Computed values

Q: What does HSE12s+SOC give for Hf3Si4C7 (space group #160) (remark: doubtful)?
A: The hole mass (harmonic mean over directions) is 1.533 m_e.

Task: estimate the DFT-LDA result for KHBr2 (space group #140).
Answer: hole mass (harmonic mean over directions) 0.866 m_e

Task: estimate the GGA-PBEsol result for ScMg3AlO6 (space group R3m).
Answer: hole mass (harmonic mean over directions) 1.244 m_e, shear modulus (Hill average) 61.73 GPa, Young's modulus (Hill average) 162.9 GPa, elastic constant C11 241.4 GPa and elastic constant C12 119.1 GPa

Q: What does EV93 give for InB4PAs4 (space group #82)?
A: The hole mass (harmonic mean over directions) is 0.272 m_e.

Q: What does GGA-PBEsol give for Ca3Al2GaSi2NbO14 (space group #5) (remark: doubtful)?
A: The hole mass (harmonic mean over directions) is 3.185 m_e.

Task: estimate the GGA-PBEsol result for K2CdSnO4 (space group I-4).
Answer: hole mass (harmonic mean over directions) 1.620 m_e, elastic constant C11 101.2 GPa, elastic constant C12 35.60 GPa, elastic constant C13 38.36 GPa and elastic constant C33 34.29 GPa

Task: estimate the DFT-LDA result for LuYF2Cl4 (space group #5) (remark: doubtful).
Answer: hole mass (harmonic mean over directions) 1.419 m_e

Q: What does PBEsol+U give for Zn4RbP3 (space group #166)?
A: The hole mass (harmonic mean over directions) is 0.261 m_e.